We ran r2SCAN+rVV10 on In2LiS3I (space group Cm) and found that its atomic volume is 26.8 Å^3/atom.